Calculated properties

r²SCAN on r²SCAN+rVV10 geometries predicts that an N atom (in C6H4N3; bonded to N and C) of reacted benzotriazole (split into C6H4N3 (on Hf) and H (on O)) on bare monoclinic HfO2(-111) (coverage 0.76 per nm²) (remark: other products may be lower) has a N Bader charge (ground state) of -0.61 e, a Bader charge on core-ionised N, counting the hole's positive charge of -0.73 e and an adsorbate Bader electron gain in the core-hole state (overstates charge transfer) of 0.18. r²SCAN on r²SCAN+rVV10 geometries predicts that an N atom (in C6H18N3Sn; bonded to 2 C and Sn; one of 3 alike) of the adsorbed product of the step O-H* + Sn(NMe2)4 → O-Sn(NMe2)3* + HNMe2 on Si(100)-(2×1) slab with one OH at the same end of every dimer in a row and one H at the opposite end (areal coverage of 0.85 per square nanometer) (remark: the surface is metastable, as it has a lower form; the product may have lower forms) has a N Bader charge (ground state) of -1.30 e, a Bader charge on core-ionised N, counting the hole's positive charge of -1.18 e, an adsorbate Bader electron gain in the core-hole state (overstates charge transfer) of 0.15 and a spread of the N 1s initial-state shifts across like atoms (highest minus lowest) of 0.44 eV.